{"compound": "BaAlGeH", "space_group": "P3m1", "system": "+1% uniaxial strain along [0001]", "method": "TASK", "orientationally averaged effective hole mass (harmonic average) [mₑ]": 0.954}